Simulation summary

formula & system & theory & remark & common logarithm of the forward reaction rate coefficient (per second, from the adsorbed state) at 250 °C \\
\hline
dried non-crystalline SiO2 featuring exposed, strained Si sites and free OH groups at an areal density of 1.4 nm⁻² & reaction MoOCl4 → MoOCl2* + Cl* + Cl* (in which further bonds part too, opening one of the surface's Si-O bonds), 1.45 nm² cell, gas at 10 Pa & transition-state theory on HSE06-D3(BJ)//r2SCAN+rVV10 & r2SCAN+rVV10 missed its lab check on sticking probabilities; a lower path may exist; one patch of a glass that a learned potential made; the slab has a lower form; with estimated vibrations & 12.1 \\
NH2/NH-terminated amorphous Si3N4 (4.3 NH2/nm², 4.3 NH/nm²) & reaction Ru(tmm)(CO)3 → Ru(tmm)(CO)2* + CO (Ru(tmm)(CO)3 = tricarbonyl(trimethylenemethane)ruthenium) at a full inhibitor layer of butyltrihydroxysilane (bound by Si(nBu)(OH)3 + NH2* → SiC4H11O3* + NH3; 3.4 per nm²), 1.16 nm² cell, gas at 10 Pa & transition-state theory on ωB97M-V//r2SCAN+rVV10 & not checked against measurements; from a constrained structure, not a true saddle; its edge-sharing tetrahedra may be unusually reactive; one patch of a glass that a learned potential made; the slab has a lower form; with estimated vibrations & -25.6 \\
a-HfO2 (6.7 OH/nm²) & reaction O-[C8H11O2Si]* + Hf(NMe2)4 → O-Hf(NMe2)3* + [C8H11O2Si]NMe2* (Hf(NMe2)4 = tetrakis(dimethylamido)hafnium) at a full inhibitor layer of trimethoxy(phenyl)silane (bound by SiPh(OMe)3 + H* → SiC8H11O2* + CH4O; 2.5 per nm²), less one molecule per cell,, 1.19 nm² cell, gas at 10 Pa & transition-state theory on rev-vdW-DF2//r2SCAN+rVV10 & not checked against measurements; an unconfirmed saddle; one patch of a glass that a learned potential made; the reference layer relaxed to a lower form; with estimated vibrations & -3.8 \\